{"compound": "SrCa(TeO3)2", "space_group": "P2_1/c, #14", "method": "DD-r2SCANH with spin-orbit coupling", "calculated band gap [eV]": 5.88}
{"compound": "L12 PdAu3", "space_group": "Pm-3m, #221", "method": "PBEsol", "electron-phonon-coupling-weighted log-average phonon energy [meV]": 10.1, "twice the first moment of the Eliashberg function α²F(ω) [meV²]": 18}
{"compound": "magnesium zinc silicide Mg2Zn3Si", "space_group": "P6_3/mmc, #194", "method": "r²SCAN", "formation energy from the elements [eV/atom]": -0.03}
{"compound": "Ba3(CN2)Cl4", "space_group": "R-3m, #166", "method": "r2SCAN+rVV10", "magnetization M [μ_B/atom]": 0.00}